Simulation summary

[r2SCAN] diffusion of the pair of substitutional S and a vacancy on Si sites along the Σ3 (111)[1-10] symmetric tilt grain boundary in fluorite NiSi2 (remark: not checked against measurements): segregation energy of the defect from the NiSi2 lattice interior (negative = trapped at the boundary) = -0.10 eV
[RPBE] diffusion of the Ni self-interstitial along the coincidence interface of Si-terminated NiSi2(111) with N-terminated TiN(111), commensurate 7:12 interface supercell, rotated 10.9°, TiN strained -2.8%/-2.8% (remark: the same calculation in r2SCAN missed its lab check; an idealized interface): segregation energy of the defect from the NiSi2 lattice interior (negative = trapped at the boundary) = -1.27 eV